Simulation summary

We ran r2SCAN on tetragonal AlSc$_{4}$N$_{5}$ in I4/mmm, tetragonal (external pressure of 7.5 GPa) (remark: without LO-TO splitting) and found that its highest phonon wavenumber at q = 0 (without LO–TO splitting) is 816 1/cm. We ran LDA on Al2CS in P3m1 (remark: without LO-TO splitting) and found that its highest phonon wavenumber at q = 0 (without LO–TO splitting) is 742 1/cm. When hexagonal silver cobaltite in P6$_{3}$mc, hexagonal is calculated with MACE-MPA-0 (machine-learned potential) (remark: without LO-TO splitting), the highest phonon wavenumber at q = 0 (without LO–TO splitting) is 477 1/cm. When rhombohedral BiSbSeTe$_{2}$ in R3m, rhombohedral (+1.2% (0001) biaxial strain) is calculated with PBE+D3(BJ) (remark: without LO-TO splitting), the highest phonon wavenumber at q = 0 (without LO–TO splitting) is 166 1/cm. We ran r2SCAN on monoclinic Ga$_{3}$AlAs$_{2}$Bi$_{2}$ in Cm, monoclinic (remark: without LO-TO splitting) and found that its highest phonon wavenumber at q = 0 (without LO–TO splitting) is 347 1/cm. We ran EAM (force field) on hexagonal AlW in P$\bar{6}$m2, hexagonal (remark: doubtful: it relaxed to a cell whose proportions differ from the given one's by over 8%; without LO-TO splitting) and found that its highest phonon wavenumber at q = 0 (without LO–TO splitting) is 263 1/cm. We ran EAM (force field) on orthorhombic Ni$_{2}$Pd$_{3}$Co in Amm2, orthorhombic (remark: without LO-TO splitting) and found that its highest phonon wavenumber at q = 0 (without LO–TO splitting) is 242 1/cm. When trigonal In$_{3}$PAsSb in P3m1, trigonal is calculated with PBEsol (remark: without LO-TO splitting), the highest phonon wavenumber at q = 0 (without LO–TO splitting) is 293 1/cm.